DFT-r2SCAN run on BaRuP (P4/nmm) finished: DOS near E_F (about ±0.4 eV) = 0.560 states/eV per atom, polycrystalline shear modulus in the Voigt-Reuss-Hill approximation = 20.17 GPa, E_VRH = 51.59 GPa, C11 = 129.8 GPa, C12 = 34.81 GPa, C13 = 12.38 GPa
DFT-PBEsol run on Cd6S5Se (P2/m, #10) finished: DOS near E_F (about ±0.4 eV) = 0.202 states/eV per atom
r2SCAN+rVV10 run on Hf4S5Se2Te (Cm, #8) (remark: doubtful: the average over energy may be far from the value at the Fermi level itself, and can even change the other way) finished: DOS near E_F (about ±0.4 eV) = 0.135 states/eV per atom
DFT-PBEsol run on MgSnIn4Se8 (R3m, #160), neutral selenium monovacancy (next to 3 In and 1 Sn), 28-site supercell finished: DOS near E_F (about ±0.4 eV) = 0.119 states/eV per atom
TM run on CsCu4Se3 (P4/mmm) finished: DOS near E_F (about ±0.4 eV) = 0.504 states/eV per atom
DFT-PBEsol run on Ni6CuGe (P-6m2, #187) finished: DOS near E_F (about ±0.4 eV) = 1.268 states/eV per atom, DOS spin polarization near E_F = -28.18 %, largest atomic spin magnetic moment = 0.293 μB
DFT (LDA) run on MgGa (Cmcm), Pb substituting for Mg, 1 in 12 finished: DOS near E_F (about ±0.4 eV) = 0.318 states/eV per atom
DFT-r2SCAN run on Sn2Si6C7Ge (R3m, #160) finished: DOS near E_F (about ±0.4 eV) = 0.088 states/eV per atom
HISS run on Hf2TiSe4Te2, neutral Te vacancy (next to 1 Hf and 2 Ti) in a sheet, 27-atom cell finished: DOS near E_F (about ±0.4 eV) = 0.092 states/eV per atom
DFT-r2SCAN run on Hf2AlN (R-3m), neutral Al interstitial, 28-atom cell finished: DOS near E_F (about ±0.4 eV) = 0.410 states/eV per atom
mBEEF run on Mg8Au3Bi2 (Cmmm, #65), neutral gold monovacancy (12-fold site), 26-site supercell (remark: doubtful) finished: DOS near E_F (about ±0.4 eV) = 0.300 states/eV per atom
HSEsol run on Sc4IrNi2 (R-3m, #166), neutral scandium monovacancy (7-fold site), 28-site supercell finished: DOS near E_F (about ±0.4 eV) = 0.492 states/eV per atom
DFT-r2SCAN run on NiCu2Si (I-4m2, #119) finished: DOS near E_F (about ±0.4 eV) = 0.409 states/eV per atom
r2SCAN+rVV10 run on WMoRuNi (Pmm2, #25) finished: DOS near E_F (about ±0.4 eV) = 0.922 states/eV per atom
DFT-PBEsol run on NiRhF6 (P312, #149), neutral interstitial hydrogen atom, 24-site supercell (remark: doubtful: the moment doesn't fit the electron count, so bands are partly filled on this k-mesh) finished: DOS near E_F (about ±0.4 eV) = 0.671 states/eV per atom, DOS spin polarization near E_F = -28.64 %, net μ_spin per cell = 7.441 μB, largest atomic spin magnetic moment = 1.688 μB
DFT-HSE06 run on Pd13Te3 (Fd-3m), Pb substituting for Pd (next to 10 Pd and 4 Te), 1 in 26 finished: DOS near E_F (about ±0.4 eV) = 0.429 states/eV per atom